First-principles data

* NiSi in Pmmn, +3.6% biaxial strain in the (001) plane: DFT-PBE distance from nickel to the furthest atom in its first coordination sphere 2.730 Å, lattice strain Δd/d0 of the (001) planes -1.688 %
* Ni3Ag3Sn2 in Pm, no. 6, biaxially strained by +1.2% in the (001) plane: DFT-PBE distance from nickel to the furthest atom in its first coordination sphere 3.104 Å, lattice strain Δd/d0 of the (001) planes -1.232 %
* IrPt2NiSi4 in Pm, no. 6, biaxially strained by +3% in the (100) plane: DFT (LDA) distance from nickel to the furthest atom in its first coordination sphere 2.994 Å, lattice strain Δd/d0 of the (100) planes -2.193 %
* Ni3Sn2Bi2 in Cm, +1% uniaxial strain along [100]: DFT-PBEsol distance from nickel to the furthest atom in its first coordination sphere 2.914 Å, average Poisson strain -0.265 %
* PtNiSi2 in Pmn2_1, no. 31, biaxially strained by -3.6% in the (010) plane: DFT-PBE distance from nickel to the furthest atom in its first coordination sphere 2.936 Å, lattice strain Δd/d0 of the (010) planes 4.093 %
* Fe2CoNiB2 in Pma2, no. 28, biaxially strained by +1% in the (001) plane: DFT-PBEsol distance from nickel to the furthest atom in its first coordination sphere 2.682 Å, lattice strain Δd/d0 of the (001) planes -0.780 %
* CoNi3Si8 in Pmmm: DFT-r2SCAN distance from nickel to the furthest atom in its first coordination sphere 2.336 Å
* Mn2Ni2N in Cmmm, at 12 GPa: DFT-PBE distance from nickel to the furthest atom in its first coordination sphere 1.899 Å, volume change -5.640 %
* PdNiGe2 in P2_1/c, no. 14, biaxially strained by +1.5% in the (001) plane: DFT-PBE distance from nickel to the furthest atom in its first coordination sphere 2.961 Å, lattice strain Δd/d0 of the (001) planes -1.807 %
* CoNiF4 in Cmmm, +3.6% biaxial strain in the (001) plane: DFT-PBE distance from nickel to the furthest atom in its first coordination sphere 2.090 Å, lattice strain Δd/d0 of the (001) planes -2.930 %
* Co4NiSi10 in C2/m, no. 12, uniaxial strain ε = -2.4% along [010]: DFT-PBE distance from nickel to the furthest atom in its first coordination sphere 2.359 Å, average Poisson strain 0.836 %
* Co3Ni2Cu3Al8 in Pmm2, no. 25, at 20 gigapascals: DFT-PBEsol distance from nickel to the furthest atom in its first coordination sphere 2.842 Å, volume change -9.510 %
* FeNiB2 in Amm2: DFT-PBEsol distance from nickel to the furthest atom in its first coordination sphere 2.132 Å
* Ni3In2Sb2 in Cm, no. 8, biaxially strained by +1.5% in the (010) plane: DFT-PBE distance from nickel to the furthest atom in its first coordination sphere 3.030 Å, lattice strain Δd/d0 of the (010) planes -1.502 %
* NiBi2 in C2/m, no. 12, biaxially strained by -1.6% in the (001) plane: DFT-PBE distance from nickel to the furthest atom in its first coordination sphere 2.960 Å, lattice strain Δd/d0 of the (001) planes 1.390 %
* Co2Ni5 in Immm, no. 71: DFT-PBEsol distance from nickel to the furthest atom in its first coordination sphere 2.460 Å